r²SCAN gives an interstitial O<sub>2</sub> in amorphous InGaZnO_x (In:Ga:Zn = 2:3:1) (site next to a void, relaxing at q = 0 to triplet O<sub>2</sub> with no O–metal bonds) (remark: a learned potential made the glass; not checked against measurements, and a related check on crystals missed; one site in one model) an effective correlation energy U of -0.11 eV.
HISS gives a peroxo defect of charge +2 arising from hole self-trapping in noncrystalline In-Ga oxide (In:Ga molar ratio 1:5) (localized within a few Å of an O site at the valence band maximum, originally coordinated by two Ga (1.82, 2.07 Å) and one In (2.08 Å)) (remark: a learned potential made the glass; not checked against measurements, and a related check on crystals missed; a single hole may be bound too weakly; one site in one model; a lower form of another sort isn't counted) an effective correlation energy U of -0.39 eV.